First-principles data

Formula	Space group	Functional	Volume per atom [A^3/atom]
InNi₆Sb	Fm-3m	DFT (r2SCAN)	13
Rh2O3	Pbcn	DFT (r2SCAN)	10
SrPd3	Pm-3m	DFT-PBE	19
Ac2RuPtGe2	Imm2	DFT (r2SCAN)	24